Computed values

Co8Ir15Zn9 in P3m1 was studied in r²SCAN, where its volume equals 13.3 Å³ per atom.

Mg2N5Zr3 in C2/m was studied in OFR2, where its volume equals 11.4 Å³ per atom.

Ta10O11 in P4/mmm was studied in r²SCAN, where its volume equals 12.9 Å³ per atom.

Ba2Bi3In2 in C2/m was studied in r2SCAN+rVV10, where its volume equals 37.5 Å³ per atom.

Ti3W in Fm-3m was studied in r²SCAN, where its volume equals 16.5 Å³ per atom.

Within r2SCAN+rVV10, Cs2I4Mg in I4/mmm is found to have a volume of 45.0 Å³ per atom.

Within r²SCAN, LaAuN2 in P2/m is found to have a volume of 17.2 Å³ per atom.

Within r2SCAN+rVV10, Ge17P6Te3 in R-3c is found to have a volume of 21.4 Å³ per atom.

MnSi15Ta48 in P1 was studied in r²SCAN, where its volume equals 16.8 Å³ per atom.

Within r2SCAN+rVV10, TlHgInTe4 in I-4 is found to have a volume of 35.4 Å³ per atom.

Co3FeMn2Si2 in Pn-3m was studied in r²SCAN, where its volume equals 10.8 Å³ per atom.

BeGa2GeN4 in Pmn21 was studied in r²SCAN, where its volume equals 10.3 Å³ per atom.